Simulation summary

(110)-oriented Mo with a (2×1) superstructure of O in threefold hollows (one O per two surface Mo atoms), reaction aniline → NHPh* + H* (by N-H scission, on the surface's metal atoms), 1.12 nm² supercell / r2SCAN+rVV10 / transition-state Bader charge of the reacting Mo atom: 0.53 e / transition-state Bader charge of the reacting N atom: -1.16 e / transition-state Bader charge of the reacting H atom: 0.03 e